First-principles data

beryllium-doped Hf0.5Zr0.5O2 in the polar Pca2_1 phase, Be on 3.12% of cation sites with compensating V_O on 1.56% of O sites, stress-free, one quasi-random Zr16Hf15BeO63 cell, uniform polarization reversal through the tetragonal structure; HSE06 on r²SCAN+rVV10 geometries; calculated band gap (at the transition state): 5.38 eV
clean Cr2O3(01-12) surface, reaction Cr* + Hacac(g) → Cr(acac)* + H* (on O) at a top Cr atom (originally bonded to 5 O), 1.32 nm² cell; ωB97M-V//r²SCAN+rVV10 (remark: not checked against measurements); reaction energy of the ligand's uptake: -2.88 eV
NiCp2 adsorbed on bare anatase TiO2(101), coverage 0.86 per nm², intact; rev-vdW-DF2//r²SCAN+rVV10 (remark: not checked against measurements; the gap nearly closes, so it's sensitive to the cell and method); adsorption energy (negative if bound): -0.66 eV
hcp Ru(0001) / Si-terminated fluorite CoSi2(111) junction, listed from the bottom up, matched at 13:7 surface cells, strained by up to 1%, each crystal's close-packed rows turned from the last one's by 5°; DFT-r2SCAN (remark: an idealized interface); net Bader charge per area of the lower Ru: -2.4 e/nm²; net Bader charge per area of the upper CoSi2: 2.4 e/nm²
α-cristobalite SiO2(101) with 4.9 single silanols per nm², band of the Si-O stretch of O bonded to Hf and Si (mixed with the Hf-O stretch of O bonded to Hf and Si; one mode per cell) at the reacting site before the step Hf-O-H* + SiCl4 → Hf-O-SiCl3* + HCl (earlier: HfCl4 binds at O-H and loses Cl as HCl, then H2O replaces the grafted group's Cl with OH, releasing HCl (three times)), 1.6 nm² cell; rev-vdW-DF2 (remark: not checked against measurements); infrared intensity (per cell, field normal to the surface): 360 km/mol
reaction Co(CH2CHCH2)(CO)3(g) + SiH4(g) → Co(SiH3)(CO)3(g) + CH3CHCH2(g); PW6B95-D3(BJ)//ωB97X-D3(BJ) (remark: not checked against measurements; part of the path wasn't followed, so the barrier may be higher); activation enthalpy at 298 K (from separated reactants, singlet path): 99.8 kJ/mol
overall reaction MoF5(g) + (13/12) Si3H8(g) = MoSi2(s) + (5/4) SiF4(g) + (13/3) H2(g); CCSD(T) with measured sublimation enthalpies and rev-vdW-DF2's formation energy of the solid; reaction enthalpy at 298 K: -10.23 eV
silicon (100)-(2×1) with a single chlorine on each dimer atom, etch step (*Si)2(*SiCl)Si• + BCl3(g) → (*Si)2(*SiCl)SiCl + BCl2(g) (the dangling bond taking Cl from BCl3), 1.18 nm² cell; rev-vdW-DF2//r²SCAN+rVV10 (remark: r2SCAN+rVV10 missed its lab check on barriers; semilocal DFT tends to lower or remove radicals' barriers); activation barrier (from the adsorbed state): 1.01 eV; transition-state energy (relative to the separated reactants): 0.71 eV; reverse barrier (from the adsorbed products): 0.00 eV; overall barrier (largest rise from any state to a later one, desorption included): 1.23 eV
F atom occupying a grain-boundary interstice in hcp Ru, asymmetric 70° boundary, (10 -6 -4 1)/(8 -6 -2 -9), site ranked 11 of 79 from the most stable by a learned potential, 0.99 solute atoms per nm²; LAK + Landauer transport (remark: the same calculation in r2SCAN missed its lab check on pure metals' clean boundaries); specific resistance added to the clean boundary's: 0.099 fΩ m²; specific resistance: 0.864 fΩ m²; mean electron reflection probability (incident from the (10 -6 -4 1) grain): 55.0 %; mean electron reflection probability (incident from the (8 -6 -2 -9) grain): 60.4 %; Landauer conductance per area: 0.6681 ×10¹⁵ S/m²
amorphous In-Zn-O with In:Zn = 1:3, Zn atom (bonded to 4 O; to 5 O without the defect; 3.64 Å from the defect) at interstitial H (charge -1; as a hydroxyl; nearest metals Zn at 2.3 Å, Zn at 2.4 Å, In at 2.7 Å, Zn at 2.7 Å and Zn at 2.8 Å); LAK on r²SCAN geometries (remark: such values missed their lab check; a learned potential made the glass; it may ionize in a larger cell; metals trap two of the electrons, and in HSE06 such forms are almost never as stable as charge +1); quadrupole coupling C_Q of ⁶⁷Zn: -21.1 MHz
wurtzite-structure Al0.67Sc0.33N with 8.33% of its cation sites occupied by La, (0001) film at +3% biaxial strain, one quasi-random Al28Sc16La4N48 cell, uniform polarization reversal through the layered hexagonal structure; DFT-PBEsol (remark: not checked against measurements); switching barrier: 112.8 meV per formula unit; energy of the reversed state relative to the start, with the dopants left in place: 11.2 meV per formula unit; spontaneous polarization (half the charge switched along c): 81.1 μC/cm²
the Al adatom on Al/Y-terminated C15 Al2Y(110), ideal cut, lowest-energy termination; DFT-PBEsol (remark: the same calculation in r2SCAN missed its lab check on pure metals' adatoms; this ideal face wouldn't be stable in equilibrium); migration barrier (along [-110]): 1.53 eV
gas-phase reaction Al(tBu)Cl2 → AlHCl2 + Me2C=CH2; CCSD(T)//PBE0-D3(BJ) (remark: not checked against measurements); reaction enthalpy at 298 K: 93.5 kJ/mol
layered hexagonal phase of ZnO with a magnesium cation fraction of 41.7%, constrained to stay flat, stress-free, one quasi-random Zn28Mg20O48 cell; HSE06 on r²SCAN+rVV10 geometries (remark: not checked against measurements); highest filled level relative to the wurtzite phase's (aligned at the anions): 0.34 eV; lowest empty level relative to the wurtzite phase's (aligned at the anions): 0.14 eV
single Ar atom on a freestanding h-BN monolayer with one N vacancy, the relaxed defect's two sides differ, and one is called the upper; HSE06-D3(BJ) on r²SCAN+rVV10 geometries (remark: r2SCAN+rVV10 missed its lab check on the few such cases measured; partly strain, at r2SCAN+rVV10's lattice constant); energy relative to the free gas (at the transition state for passing through): 8.72 eV; barrier to pass through the sheet from its physisorption well on the upper side: 8.83 eV
free-standing α-PbO2-type (Pbcn) SnO2(001) slab with 7 cation layers, indexed on a 4.7 × 5.7 × 5.2 Å cell, bare; r²SCAN+rVV10 (remark: not checked against measurements); effective coordination number in cation layer 1 (counted from the surface, mean of both faces): 4.8; effective coordination number in cation layer 2 (counted from the surface, mean of both faces): 5.9; effective coordination number in cation layer 3 (counted from the surface, mean of both faces): 6.0; effective coordination number in cation layer 4 (counted from the surface, mean of both faces): 6.0
β-Ga2O3 (C2/m) with F on 5.56% of the O sites (3.2×10²¹ cm⁻³), periodic array of neutral dopants, site beside 3 Ga (1 of them tetrahedral), at the undoped r2SCAN lattice, site symmetry m, no spin-orbit coupling; LAK on r²SCAN geometries (remark: the same calculation in HSE06 missed its lab check; another form is close in energy, and other methods may prefer it); calculated change in the band gap (undoped host with as many electrons in jellium): -0.023 eV; rise of the absorption edge (undoped host with as many electrons in jellium): 1.880 eV; optical effective mass (undoped host with as many electrons in jellium): 0.585 m_e; unscreened plasma energy (undoped host with as many electrons in jellium): 2.73 eV
Mo(110), with half a layer of O in threefold hollows (2×1), surface O atom (bonded to 3 Mo, and to Al of the adsorbate; 0.1 Å above the adsorbate-free surface's top heavy atom) beside intact adsorbed AlEt3, coverage 0.89 per nm²; RPBE ΔSCF on r²SCAN+rVV10 geometries (remark: its lab check passed, but had no case like this; at best metastable, as a reacted form is lower); core-level O 1s binding energy (from the Fermi level, calibrated to one measured line): 530.77 eV
amorphous In-Ga-O with In:Ga = 1:1, Ga atom (neighbours O at 1.82, 1.85, 1.86 and 1.87 Å; nearest metal Ga at 3.05 Å; 4.58 Å from the defect) at an O vacancy (charge +1; the missing O was bonded to 3 Ga; nearest metals Ga at 1.8 Å, Ga at 2.0 Å, Ga at 2.5 Å, In at 3.4 Å and Ga at 3.9 Å); LAK on r²SCAN geometries (remark: not checked against measurements; a learned potential made the glass; it may ionize in a larger cell; the isotropic part lacks core polarization; this form is never the stable one in HSE06); isotropic ⁶⁹Ga hyperfine coupling: 122 MHz; principal ⁶⁹Ga hyperfine value (smallest in size): 118 MHz; principal ⁶⁹Ga hyperfine value (middle in size): 118 MHz; principal ⁶⁹Ga hyperfine value (largest in size): 129 MHz
gaseous Sn(tBu), name: (tert-butyl)tin; ωB97X-D3(BJ); zero-point energy: 3.270 eV
hydroxylated hexagonal La2O3(0001), with 10.0 OH per nm², reaction O-Hf(NMe2)3* + H2O → O-Hf(NMe2)2(OH)* + HNMe2 (co-reactant's ligand exchange; following O-H* + Hf(NMe2)4 → O-Hf(NMe2)3* + HNMe2; the grafted Hf is bonded to one O and two OH of the surface), 1.20 nm² cell; RPBE//r²SCAN+rVV10 (remark: not checked against measurements); adsorption energy before reaction (negative if bound): -0.33 eV; reaction energy (from the separated reactants to the separated products): -1.12 eV; reaction energy (from the separated reactants to the adsorbed products, before desorption): 0.00 eV; desorption energy of the gaseous product: -1.12 eV
monoclinic ZrO2 in P21/c, interstitial F, net spin 2 μB at charge +1 and 1 μB at charge 0, in a metastable form at charge 0; DFT-HSE06 (remark: the same atoms are lower as another defect); mass-weighted displacement ΔQ between the charge states (+1/0): 3.04 amu^½ Å; largest displacement of an atom between the charge states (+1/0): 0.42 Å
SiI2 adsorbate on the Si termination of TiSi(210) (axis convention b < c < a); detailed balance with unit sticking on RPBE//rev-vdW-DF2 (remark: the same calculation in rev-vdW-DF2 missed its lab check on binding energies; a bond is so stretched that an adsorbate may be little more than its pieces); log10 of the desorption rate constant in s⁻¹ (200 °C): -0.5; log10 of the desorption rate constant in s⁻¹ (300 °C): 2.5; log10 of the desorption rate constant in s⁻¹ (400 °C): 4.6
carbon-doped InAs (F-43m) with a dopant concentration of 6.6×10²⁰ atoms/cm³ (3.7% of the arsenic replaced), periodic array of neutral dopants, at the undoped r2SCAN+rVV10 lattice, no spin-orbit coupling; TASK on r²SCAN geometries (remark: not checked against measurements); number of free holes per dopant: 1